DFT results

TiCoAgAl [P4mm], -1.2% biaxial strain in the (001) plane | WC | DOS within ~0.2 eV of E_F 0.889 states/eV per atom | strain-induced change in total energy 1.458 meV/atom | mean in-plane normal stress in the tension-positive convention -1.319 GPa
TiCoNi₂Al₂ [Amm2], +1.6% strain along the [010] axis, no transverse cell relaxation | DFT (PBEsol) | DOS within ~0.2 eV of E_F 0.659 states/eV per atom | strain-induced change in total energy 2.822 meV/atom | axial stress under uniaxial loading (tensile positive) 4.772 GPa
InGa [Pm-3m] | DFT (r2SCAN) | DOS within ~0.2 eV of E_F 0.398 states/eV per atom
ordered Zr₀.₂Ti₀.₈N [I4/m], +2% (001) biaxial strain | revPBE | DOS within ~0.2 eV of E_F 0.457 states/eV per atom
MoReSe₃Te [P3m1] | rev-vdW-DF2 | DOS within ~0.2 eV of E_F 0.575 states/eV per atom | highest spin moment of any atom 0.001 Bohr magnetons
MoReSe4, sheet, +1.5% biaxial strain in its plane | DFT (r2SCAN) | DOS within ~0.2 eV of E_F 0.463 states/eV per atom
MnFeNi₆ [P4/mmm] | PW91 | DOS within ~0.2 eV of E_F 0.718 states/eV per atom | spin polarisation near the Fermi level -39.88 % | highest spin moment of any atom 3.318 Bohr magnetons
α′-Ag₃In | BLYP (remark: doubtful) | DOS within ~0.2 eV of E_F 0.333 states/eV per atom
AuCoIn [P63/mmc] | revPBE | DOS within ~0.2 eV of E_F 0.970 states/eV per atom | spin polarisation near the Fermi level -54.86 % | highest spin moment of any atom 0.903 Bohr magnetons
V₂H [C222] | PBE+U | DOS within ~0.2 eV of E_F 0.677 states/eV per atom | mean Fermi speed 3.330 10⁵ m/s
Pt [Fm3̄m] | DFT (PBEsol) | DOS within ~0.2 eV of E_F 1.786 states/eV per atom | mean Fermi speed 4.308 10⁵ m/s | modulus of rigidity (Hill average) 68.43 GPa | Young's modulus E in the Hill approximation 190.3 GPa | stiffness matrix element C11 361.6 GPa | stiffness matrix element C12 255.4 GPa [experimental value: shear modulus 64.2 GPa (pure, drawn), Young's modulus 170 GPa (fcc), C11 347 GPa (cubic, single crystal, 298 K), C12 250.7 GPa (cubic, single crystal)]
Mo3Mn3Sn2 [Pm] | DFT (PBE) | DOS within ~0.2 eV of E_F 0.820 states/eV per atom
VNBr, sheet, same cell size and shape as NbNBr | DFT (PBEsol) | DOS within ~0.2 eV of E_F 1.236 states/eV per atom | spin polarisation near the Fermi level 99.97 % | highest spin moment of any atom 1.106 Bohr magnetons
TiC [Fm3̄m], same cell size and shape as TiN | DFT (r2SCAN) | DOS within ~0.2 eV of E_F 0.126 states/eV per atom | modulus of rigidity (Hill average) 224.9 GPa | Young's modulus E in the Hill approximation 552.9 GPa | stiffness matrix element C11 699.3 GPa | stiffness matrix element C12 160.3 GPa | stiffness matrix element C44 199.3 GPa [experimental value: unstrained TiC (Fm-3m): shear modulus 192.9 GPa (isotropic average), C11 512 GPa (single crystal), C44 180.9 GPa (single crystal, 298 K); unstrained TiC (cubic, Fm-3m): C12 113 GPa (single crystal, 298 K); unstrained TiC (fcc, Fm-3m): Young's modulus 451 GPa]
KLaFeTaO₆ [P4mm], same cell size and shape as KLaAlTaO₆ | DFT (PBEsol) | DOS within ~0.2 eV of E_F 0.341 states/eV per atom | spin polarisation near the Fermi level -53.20 % | highest spin moment of any atom 2.244 Bohr magnetons
ZrIn₈ [I4/mmm] | DFT (PBE) | DOS within ~0.2 eV of E_F 0.723 states/eV per atom